Computed values

Task: estimate the HSE06 ΔSCF on r²SCAN+rVV10 geometries result for a surface Zn atom (bonded to 3 O, and to Cl of the adsorbate; 1.7 Å below the adsorbate-free surface's top heavy atom) beside reacted SiH2Cl2 (split into ClH2Si (on O and Zn) and Cl (on Ga)) on bare amorphous InGaZnO4 (coverage 0.86 per nm²) (remark: its lab check passed, but had no case like this; one small patch, and a learned potential made the glass; its calibration, in a metal, may not carry over; other products may be lower).
Answer: EB(Zn 2p3/2) (adsorbate-free surface E_vac = 0, calibrated to one experimental line) 1027.82 eV